Simulation summary

When GaBAl10N12 in P1, triclinic is calculated with rVV10 (remark: doubtful: it includes the strain energy of another functional's geometry), the formation energy referenced to the Cm phases of GaAl5N6 and BAl5N6 is 16.09 meV atom⁻¹.